With r²SCAN+rVV10//rev-vdW-DF2, we obtain for Ta(CH₃) on Si-terminated TaSi₂(10-12) (remark: the same calculation in rev-vdW-DF2 missed its lab check) a formation energy relative to Ta(s), CH₄(g) and H₂(g) of 0.34 eV.
Calculations on Cl on O's site in amorphous In-Ga oxide (In:Ga = 3:1) (at an O site originally bonded to Ga at 1.89 Å, Ga at 1.98 Å, In at 2.15 Å, In at 2.45 Å, Fermi level at the conduction band minimum, against ½Cl2 and ½O2) with DD-PBE0 (remark: a learned potential made the glass; not checked against measurements; one site in one model) yield an energy of formation for charge state +1 of 2.40 eV.
With r²SCAN, we obtain for O vacancy in the vicinity of the a-InGa₃Zn₂O₈/a-Al₂O₃ interface (distance to interface 2 = 1.2 Å, in a-Al₂O₃, Al coordination number 3, EF − E_VBM(a-InGa₃Zn₂O₈) = 0, μ from the O₂ molecule) (remark: one site in one model; not checked against measurements) a formation energy for a defect charge of 0 of 6.55 eV.
With HSE, we obtain for interstitial oxygen in amorphous indium zinc oxide (In:Zn = 1:1) (at a site where it rests at charge 0 as a peroxide ion, with O bonded to Zn at 2.04 Å, In at 2.19 Å, In at 2.21 Å, and O bonded to Zn at 2.16 Å, In at 2.23 Å, Fermi level at the conduction band minimum, against ½O2) (remark: a learned potential made the glass; not checked against measurements, and a related check on crystals missed; one site in one model) an energy of formation for charge state 0 of 0.88 eV and an energy of formation for charge state -2 of -0.29 eV.
Calculations on CH2CHCC adsorbed on Ru(10-15) with RPBE//rev-vdW-DF2 (remark: the same calculation in rev-vdW-DF2 missed its lab check) yield a formation energy w.r.t. CH₄(g) + H₂(g) of 4.28 eV.
Calculations on F interstitial in amorphous In-Ga-Zn-O (In:Ga:Zn = 2:3:1) (site of a twofold-coordinated fluoride anion at charge -1, F–Zn and F–In distances of 1.99 and 2.22 Å respectively, Fermi energy at the conduction band edge, with respect to ½F₂) with DD-PBE0 (remark: a learned potential made the glass; not checked against measurements; one site in one model) yield an energy of formation for charge state -1 of -3.55 eV.
Calculations on an N vacancy near the interface of pseudomorphic Al0.25Ga0.75N on GaN(0001) (1.0 Å into the Al0.25Ga0.75N from interface 1, the Ga face, (0001), of GaN against Al0.25Ga0.75N, at a site bonded to 4 Ga, Fermi level at the VBM of GaN, against N2 molecules) with r²SCAN (remark: one site in one model; not checked against measurements) yield a formation energy for a defect charge of +3 of 1.93 eV, a formation energy for a defect charge of +2 of 1.87 eV, a formation energy for a defect charge of +1 of 1.78 eV, a formation energy for a defect charge of 0 of 4.25 eV and a formation energy for a defect charge of -1 of 6.88 eV.
With r²SCAN, we obtain for interstitial oxygen in amorphous InGaZnO₄ (at a site where it rests at charge 0 as a peroxide ion, with O bonded to Ga at 1.96 Å, Zn at 2.07 Å, In at 2.38 Å, and O bonded to Ga at 2.05 Å, Ga at 2.12 Å, In at 2.38 Å, Fermi level at the conduction band minimum, against ½O2) (remark: a learned potential made the glass; not checked against measurements, and a related check on crystals missed; one site in one model; includes a lasting rearrangement of the glass) an energy of formation for charge state -2 of -1.30 eV.
With RPBE//rev-vdW-DF2, we obtain for Ni(tmeda) adsorbed on Si-terminated NiSi2(111) (tmeda: tetramethylethylenediamine) (remark: the same calculation in rev-vdW-DF2 missed its lab check) a ΔE_form (ref. Ni(s), CH₄(g), NH₃(g), H₂(g)) of 6.70 eV.
With HISS, we obtain for H interstitial near Si₃N₄ on both polar faces of GaN (0.0 Å into the amorphous Si3N4 from interface 2, the N face, (000-1), of GaN against Si3N4, bonded to 1 N at charge +1, bonded to 1 N at charge -1, Fermi level at the VBM of GaN, against H2 molecules) (remark: one site in one model; the defect moves or rebonds away from this site; not checked against measurements) a formation energy for a defect charge of +1 of -3.17 eV.
With r²SCAN+rVV10//rev-vdW-DF2, we obtain for atomic Cu adsorbed on Al-terminated θ-CuAl2(001) precovered with 2.7 Al per nm² (1.46 nm² surface supercell) (remark: the same calculation in rev-vdW-DF2 missed its lab check on clean surfaces) a formation energy referenced to solid Cu of -0.23 eV.
With HSE, we obtain for a near-interface hydrogen interstitial in SiO₂/4H-SiC(1-100) (0.1 Å into the 4H-SiC from interface 1, bonded to 1 O at charge +1, bonded to 1 O at charge -1, Fermi level at the VBM of 4H-SiC, against H2 molecules) (remark: one site in one model; not checked against measurements) a formation energy for a defect charge of 0 of 1.02 eV.
With RPBE on r²SCAN geometries, we obtain for a vacancy of Ta in amorphous Ta50N32O18 (mean over sites) (remark: not checked against measurements; a learned potential made the glass; sites were chosen for an easy hop of the host's atom) a vacancy formation energy relative to bulk Ta of 0.20 eV.
With r²SCAN+rVV10//rev-vdW-DF2, we obtain for BN adsorbed on Rh(211) (remark: the same calculation in rev-vdW-DF2 missed its lab check; the slab's lower magnetic state isn't used) an E_form (ref. BH₃(g), NH₃(g), H₂(g)) of -2.02 eV.
Calculations on CHCHCHC* on W(110) with rev-vdW-DF2 (remark: this method missed its lab check) yield a formation energy w.r.t. CH₄(g) + H₂(g) of 2.22 eV.
With HISS, we obtain for O vacancy in the vicinity of the a-InGaZnO₄/a-Al₂O₃ interface (distance to interface 2 = 5.1 Å, in a-Al₂O₃, Al coordination number 3, EF − E_VBM(a-InGaZnO₄) = 0, μ from the O₂ molecule) (remark: one site in one model; not checked against measurements) a formation energy for a defect charge of +1 of 2.69 eV and a formation energy for a defect charge of 0 of 6.48 eV.
With rev-vdW-DF2, we obtain for atomic Ni adsorbed on Al/Ni-terminated NiAl(110) precovered with 5.3 Al(CH3) per nm² (0.94 nm² surface supercell) (remark: this method missed its lab check on clean surfaces) a formation energy referenced to solid Ni of -0.51 eV and an adsorption energy relative to that on the clean surface (positive = destabilized) of -1.48 eV.
With r²SCAN+rVV10//rev-vdW-DF2, we obtain for CH₂CN* on Mo(110) (remark: the same calculation in rev-vdW-DF2 missed its lab check) an E_form (ref. CH₄(g), NH₃(g), H₂(g)) of 1.34 eV.
Calculations on CHOH adsorbed on Si-terminated C49-TiSi2(021) (axes a < c < b) with optB88-vdW//rev-vdW-DF2 (remark: the same calculation in rev-vdW-DF2 missed its lab check) yield an E_form (ref. CH₄(g), H₂O(g), H₂(g)) of 1.46 eV.
With RPBE//rev-vdW-DF2, we obtain for Al/Ir-terminated IrAl(110) with adsorbed CH₃CCH₂ (remark: the same calculation in rev-vdW-DF2 missed its lab check) a formation energy w.r.t. CH₄(g) + H₂(g) of 3.35 eV.
Calculations on SiIOH* on Si-terminated t-WSi₂(112) with rev-vdW-DF2 (remark: this method missed its lab check) yield a formation energy referenced to gas-phase H₂O, SiH₄, HI and H₂ of -2.39 eV.
With HISS, we obtain for substitutional N at the O site in a-InGaZnO with In:Ga:Zn = 4:2:3 (site: O, original coordination: 2 Ga (1.89, 1.92 Å) + 2 In (2.29, 2.30 Å), Fermi level: CBM, reference states: ½N₂ and ½O₂) (remark: a learned potential made the glass; not checked against measurements, and a related check on crystals missed; one site in one model) an energy of formation for charge state +1 of 5.74 eV and an energy of formation for charge state -1 of 3.35 eV.
Calculations on interstitial chlorine in amorphous indium gallium oxide (In:Ga = 2:1) (site that at charge -1 holds Cl as chloride bridging one Ga cation at 2.57 Å and two In cations at 2.77 and 2.95 Å, Fermi energy at the conduction band bottom, half of one Cl₂ molecule as reference) with HISS (remark: a learned potential made the glass; not checked against measurements; one site in one model; includes a lasting rearrangement of the glass) yield an energy of formation for charge state -1 of -1.31 eV.
Calculations on O vacancy in the vicinity of the a-SiO₂/a-Al₂O₃ interface (0.5 Å into the a-Al₂O₃ layer from interface 2, bonded to 3 Al, EF at EV(a-Al₂O₃), reference: O₂ molecules) with r²SCAN (remark: one site in one model; includes a wider rearrangement of the stack; not converged with the cell's size; not checked against measurements) yield a formation energy for a defect charge of +1 of 3.86 eV.
Calculations on substitutional F at the O site in a-InGaZnO with In:Ga:Zn = 2:1:1 (O position with first-shell Ga at 1.86, 1.90 Å and In at 2.05 Å in the undefected host, EF at the CB minimum, (1/2)F₂ and (1/2)O₂ as energy references) with HISS (remark: a learned potential made the glass; not checked against measurements; one site in one model; includes a lasting rearrangement of the glass) yield an energy of formation for charge state -1 of -0.74 eV.
Calculations on Ni(CH2CHCH2)Cp adsorbed on Ni(111) with rev-vdW-DF2 (remark: this method missed its lab check) yield a formation energy (against Ni(CH2CHCH2)Cp(g)) of -1.08 eV and a formation energy relative to Ni(s), CH₄(g) and H₂(g) of 8.73 eV.
Calculations on V_O defect in amorphous In-Zn oxide, In/Zn = 1/2 (averaged over 9 sites, each O site surrounded by 2 In + 2 Zn, Fermi level at the conduction band minimum, referenced to ½O₂) with HSE (remark: a learned potential made the glass; not checked against measurements; some of its traps are shallow in r2SCAN, and may ionise in a larger cell) yield an energy of formation for charge state 0 of 3.20 eV.
Calculations on CH₂CCCHCHC* on Ir(211) with r²SCAN+rVV10//rev-vdW-DF2 (remark: the same calculation in rev-vdW-DF2 missed its lab check) yield a formation energy w.r.t. CH₄(g) + H₂(g) of 5.74 eV.
Calculations on Co/Si-terminated CoSi(100) with adsorbed CH₃CH₂CH with rev-vdW-DF2 (remark: this method missed its lab check) yield a formation energy w.r.t. CH₄(g) + H₂(g) of 1.80 eV.
Calculations on O vacancy in the vicinity of the a-Al₂O₃/a-ZrO₂ interface (0.1 Å from interface 1 in a-Al₂O₃, coordinated by 1 Al and 2 Zr, EF at the a-ZrO₂ VBM, chemical potential referenced to O₂ molecules) with HSE (remark: one site in one model; a nearby site is lower; a lower state of another sort isn't counted; not checked against measurements) yield a formation energy for a defect charge of 0 of 6.53 eV.
Calculations on RuCl(CO)₂ on Al-terminated RuAl(100) with RPBE//rev-vdW-DF2 (remark: the same calculation in rev-vdW-DF2 missed its lab check) yield a formation energy E_f with respect to solid ruthenium and gaseous CH₄, H₂O, HCl and H₂ of 1.46 eV.
With r²SCAN+rVV10//rev-vdW-DF2, we obtain for Ta(cyclo[CCHCHCHCH])(CO)4 adsorbed on Al-terminated Al3Ta(110) (remark: the same calculation in rev-vdW-DF2 missed its lab check) a ΔE_form (ref. Ta(s), CH₄(g), H₂O(g), H₂(g)) of 13.57 eV.